Calculated properties

Compound & Space group & Case & Method & Minimum Zn–Zn separation [Å] \\
\hline
Sc₄ZnPt₇ & P1, triclinic & short dopant–dopant distance & r2SCAN & 2.821 \\